Simulation summary

formula, space group, system, functional, remark, Seebeck coefficient at 300 K (doping 1e+18 per cm³) [μV/K], Seebeck coefficient at 300 K (doping 1e+19 per cm³) [μV/K], Seebeck coefficient at 300 K (doping 1e+20 per cm³) [μV/K], Seebeck coefficient at 300 K (doping 1e+21 per cm³) [μV/K]
half-Heusler LuNiSb, -, electrons, r2SCAN + SOC, "The undoped crystal's own electrons and holes change the coefficient by 10 μV/K or more up to 10¹⁸ per cm³ at 300 K, up to 10¹⁹ at 600 K and up to 10²⁰ at 900 K, and the second set's often at heavier doping and lower temperature too. Those values, of which some even have their sign reversed, hang on the gap, and on giving electrons and holes the same relaxation time. HSE06 gives these bands a gap of 0.31 eV", -553, -406, -212, -59
Li₃IrH₆, Pnma, electrons, r2SCAN + SOC, -, -478, -283, -110, -28